crystal & symmetry & method & result & measured \\
\hline
rock-salt yttrium(III) nitride & - & HSE06 hybrid DFT & formation energy -1.8 eV per atom & formation enthalpy -71.5 kcal/mol, or -1.55 eV/atom (fcc, 298 K) \\
tetragonal HfBeGa₂(211) & P4/mmm & r2SCAN meta-GGA & surface energy 1.6 J/m² & - \\